Compound & System & Method & Remark & Result \\
\hline
a free-standing (101) film of 5 cation layers cut from tetragonal (P42/nmc) Hf0.5Zr0.5O2 & indexed on a 3.6 × 3.6 × 5.2 Å cell, Hf and Zr in alternate planes, with 1 × (O added as a peroxide) on each face per 45 Å² cell & one-shot HSE06 on r2SCAN+rVV10 orbitals and geometries & not checked against measurements & γ$_{surf}$ (mean of both faces, relative to the crystal and free O2 at 0 K) 1.2 J/m^2; ΔE vs. bulk m-phase (P21/c) and free O$_{2}$ at 0 K 458.9 meV per cation; total energy of the corresponding bulk phase relative to the bulk m-phase (P21/c) 125.9 meV per cation; oxygen adsorption energy E$_{ads}$ per adatom in the peroxo configuration, with respect to the clean film and O$_{2}$ (exothermic if negative) 0.010 eV; ionisation energy minus that of the adsorbate-free film (taken from the bulk valence band edge, mean of both sides) 0.61 eV \\
a free-standing (010) film of 2 cation layers cut from monoclinic (P21/c) HfO2 & bare & one-shot HSE06 on r2SCAN+rVV10 orbitals and geometries & not checked against measurements; it may have no barrier to the lower form; only metastable & γ$_{surf}$ (mean of both faces) 2.2 J/m^2; ΔE vs. bulk monoclinic (P21/c) 1788.4 meV per cation \\
free-standing (100) slab of polar orthorhombic (Pca21) ZrO$_{2}$ with 6 cation layers & polarization along c, fluorine substituted for oxygen 2:1 on both surfaces, 1 O replaced per surface per 26 Å² cell & HSE06 on r2SCAN+rVV10 geometries & not checked against measurements & γ$_{surf}$ (mean of both faces, relative to the crystal and free HF and H2O at 0 K) -0.1 J/m^2; energy with respect to the bulk monoclinic (P21/c) phase and isolated HF and H$_{2}$O molecules at 0 K 29.2 meV per cation; total energy of the corresponding bulk phase relative to the bulk m-phase (P21/c) 62.7 meV per cation; oxygen-to-fluorine substitution energy of the bare film per O replaced by 2 F (reactant HF, byproduct H$_{2}$O, negative if favorable) -2.407 eV; vacuum-level difference ΔE$_{vac}$ between the two sides (absolute value) 0.00 eV; ionisation energy minus that of the adsorbate-free film (taken from the bulk valence band edge, mean of both sides) 0.44 eV \\